Computed values

chlorine-passivated Si0.5Ge0.5(100)-2×1 surface with a single Cl bonded to every dimer atom, etch step (*Ge)GeCl3 + Cl2(g) → *GeCl + GeCl4(g) (Cl2 breaking the last Ge-Ge back bond; once the site has reacted with 2 Cl2), site: Ge, initial bonds (Å): Cl 2.17, Cl 2.17, Cl 2.19, Ge 2.57, bond broken: 2.57 Å, cell area: 1.22 nm² by r2SCAN+rVV10 (remark: includes the strain of a crowded layer; may include the relief of strain in an etched pit; one random arrangement of the alloy) -> length of the new Ge-Cl bond in the product 2.28 Å